{"compound": "BaCuSb", "space_group": "P6_3/mmc, no. 194", "method": "HSE06", "calculated band gap [eV]": 0.2}
{"compound": "YScSb2", "space_group": "Pmmn", "method": "r²SCAN+rVV10", "calculated band gap [eV]": 0.0}
{"compound": "TaSiP", "system": "film, in (100) orientation,, around 8 Å in thickness, indices relative to the ordered structure's axes", "method": "HSE06", "calculated band gap [eV]": 0.0}
{"compound": "USi3", "space_group": "Pm-3m, no. 221", "method": "HSEsol", "calculated band gap [eV]": 0.0, "measured": "band gap 0 eV (cubic, metallic, no gap)"}
{"compound": "HgPb2Br4(0 0 1) surface", "space_group": "C2/m, no. 12", "system": "slab thickness = 21.7 Å", "method": "PBEsol", "calculated band gap [eV]": 1.7}
{"compound": "Ti4FeRh(1 1 0) surface", "space_group": "P4/mmm, no. 123", "system": "slab thickness = 4.2 Å", "method": "HSE12+SOC", "calculated band gap [eV]": 0.0}
{"compound": "Rb2CaH4", "space_group": "I4/mmm", "method": "AK13", "calculated band gap [eV]": 5.9}
{"compound": "AuAg2S2", "space_group": "I4/mmm, no. 139", "method": "HSE06", "calculated band gap [eV]": 0.0}
{"compound": "Zr4Ag", "space_group": "I4/mmm, no. 139", "method": "HISS", "calculated band gap [eV]": 0.0}
{"compound": "Ag2In2GeO6(0 1 0) surface", "space_group": "C2/m, no. 12", "system": "slab thickness = 9.5 Å", "method": "HSE06", "calculated band gap [eV]": 1.7}
{"compound": "Fe2RhAu(1 0 0) surface", "space_group": "I4/mmm, no. 139", "system": "slab thickness = 5.7 Å", "method": "r2SCAN", "calculated band gap [eV]": 0.0}
{"compound": "Ta2Mo(1 1 0) surface", "space_group": "I4/mmm, no. 139", "system": "slab thickness = 11.3 Å", "method": "LDA", "calculated band gap [eV]": 0.0}
{"compound": "PoBiBr", "space_group": "P3m1", "system": "sheet, 3 layers", "method": "rVV10", "calculated band gap [eV]": 0.0}
{"compound": "MgHgO2(0 0 1) surface", "space_group": "C2/c, no. 15", "system": "slab thickness = 8.0 Å", "method": "PBEsol", "calculated band gap [eV]": 2.3}
{"compound": "Cd3HgSe4", "space_group": "Pmn2_1, no. 31", "method": "HSE06", "calculated band gap [eV]": 1.1}
{"compound": "LuSeO3F(0 1 0) surface", "space_group": "P2_1/m, no. 11", "system": "slab thickness = 13.8 Å", "method": "r2SCAN", "remark": "doubtful: the cells may differ in a second way, such as a distortion that only some of them made, so their differences needn't come from the stated change", "calculated band gap [eV]": 4.4}
{"compound": "BaScAuTe3", "space_group": "Cmcm", "method": "HSE06", "calculated band gap [eV]": 0.8}
{"compound": "SrRhCoSi2(1 0 0) surface", "space_group": "I-4m2, no. 119", "system": "slab thickness = 8.0 Å", "method": "HISS", "calculated band gap [eV]": 0.0}
{"compound": "Ag2V2TiS6(1 1 0) surface", "space_group": "C2/m, no. 12", "system": "slab thickness = 9.5 Å", "method": "PBEsol+DMFT", "calculated band gap [eV]": 0.0}
{"compound": "Y3Cu4Zn2(1 1 0) surface", "space_group": "C2/m, no. 12", "system": "slab thickness = 3.9 Å", "method": "HISS", "calculated band gap [eV]": 0.0}
{"compound": "Ca2AlSi", "space_group": "Amm2", "method": "HSE06", "calculated band gap [eV]": 0.0}
{"compound": "MgHg4S2Se3", "space_group": "Imm2", "method": "HSE06", "calculated band gap [eV]": 0.6}
{"compound": "Y2SnTe4", "space_group": "C2/m, no. 12", "method": "HSE12s+SOC", "calculated band gap [eV]": 0.8}
{"compound": "CrRh3(3 1 1) surface", "space_group": "Pm-3m, no. 221", "system": "slab thickness = 6.8 Å", "method": "PBEsol", "calculated band gap [eV]": 0.0}
{"compound": "NbV6Mo2", "system": "film, in (001) orientation,, around 9 Å in thickness, indices relative to the ordered structure's axes", "method": "r2SCAN", "calculated band gap [eV]": 0.0}
{"compound": "Sc2TeSe", "space_group": "P-6m2", "system": "(11-20) surface, 5.8 Å film", "method": "HSE06", "calculated band gap [eV]": 0.0}
{"compound": "Cd2SnO4", "space_group": "Pbam", "system": "(110) surface, 9.7 Å film", "method": "HISS", "calculated band gap [eV]": 2.1}
{"compound": "SrAu4ZnIn", "space_group": "I-4m2", "system": "(100) surface, 3.5 Å film", "method": "r2SCAN", "calculated band gap [eV]": 0.0}
{"compound": "VW2GeSi5(0 1 0) surface", "space_group": "Fmm2, no. 42", "system": "slab thickness = 20.4 Å", "method": "r2SCAN", "calculated band gap [eV]": 0.0}
{"compound": "alpha-TeVO4", "space_group": "P21/c", "method": "HSE12", "calculated band gap [eV]": 3.2}
{"compound": "LaFeGe2", "space_group": "P2_1/m, no. 11", "method": "HISS", "calculated band gap [eV]": 0.0}
{"compound": "CsSbF4", "space_group": "C2", "system": "(100) surface, 3.8 Å film", "method": "HSE06", "calculated band gap [eV]": 5.6}